r2SCAN0 gives Sb substituting for Mn in Mg3MnTe4 (P-4m2) (1 in 4) (remark: doubtful) a calculated largest Eg near the Fermi energy of 1.808 eV. DFT (LDA) predicts that the (0 0 1) surface plane of BiPO4 (bismuth phosphate) (Cmcm, #63) (film thickness 14.4 Å) has an ionization potential of 7.49 eV.